Simulation summary

| crystal | symmetry | system | functional | mean NN distance [Å] | slab thickness d between the centres of the outermost atoms [Å] | minimum interatomic distance [Å] |
|---|---|---|---|---|---|---|
| (0001)-oriented Pb2W surface | P6_222 | 10.1 Å thick | PBE | 2.892 | 8.245 | 2.721 |